PET-MAD-S 1.6 (machine-learned potential) run on monoclinic ordered In0.75Al0.25Sb (C2/c, #15) finished: energy relative to the C2/m order with 42% unlike pairs = -0.328 meV/atom